Sn₂NiAg₅ (Pm) by DFT (PBEsol) => average distance from the Ni site to its 12 nearest neighbors 2.868 Å
Ni₂CoRh (C2/m) by DFT (PBEsol) => average distance from the Ni site to its 12 nearest neighbors 2.524 Å
RuNiCu4Al6 (P2/m) by DFT (PBEsol) => average distance from the Ni site to its 12 nearest neighbors 2.586 Å